Computed values

HSE06 gives PdNb2Si2 [No. 71] (+0.75% [100] uniaxial strain) a lowest optical phonon at the zone centre (negative if imaginary) of 107.1 cm⁻¹.
PBEsol predicts that HfZrIn [P4/nmm] has a lowest optical phonon at the zone centre (negative if imaginary) of 68.19 cm⁻¹.
HSE06 gives AuHfSc2 [No. 123] a lowest optical phonon at the zone centre (negative if imaginary) of 80.29 cm⁻¹.
PBEsol gives Ru2V [No. 71] (+1.6% equibiaxial strain in (100)) a lowest optical phonon at the zone centre (negative if imaginary) of 80.52 cm⁻¹.
PBEsol predicts that Ti4CN2 [No. 119] has a lowest optical phonon at the zone centre (negative if imaginary) of 233.4 cm⁻¹, a resistivity from phonons at 300 K (in the basal plane) of 35.92 μΩ cm, a resistivity from phonons at 300 K (along c) of 44.44 μΩ cm, an electron-phonon coupling constant λ of 0.601 and an electrons' mean free path at 300 K of 3.131 nm.
rVV10 gives Ga2Se2S [No. 8] (-3% equibiaxial strain in (100)) a lowest optical phonon at the zone centre (negative if imaginary) of 26.85 cm⁻¹.
r2SCAN predicts that CaO3 [No. 41] (+1% equibiaxial strain in (001)) has a lowest optical phonon at the zone centre (negative if imaginary) of 88.36 cm⁻¹, a mean electronic relative permittivity of 2.994 and a long-wavelength refractive index (mean over directions) of 1.730.
PET-OMat-S (machine-learned potential) predicts that Hf2Cu2Si2AsP [P4mm] has a lowest optical phonon at the zone centre (negative if imaginary) of 79.46 cm⁻¹.